AgCuAl2Se4 (silver copper aluminum selenide) in I-42m, Gd atom occupying an Ag lattice site (GdAg), under the most favorable growth conditions for the defect | r²SCAN with HSE06 band edges | E_form (EF at midgap): 2.22 eV